Task: estimate the r2SCAN+SOC result for Lu2ZnSi2 (space group Immm) (remark: doubtful: it includes the strain energy of another functional's geometry).
Answer: heat of formation -0.65 eV per atom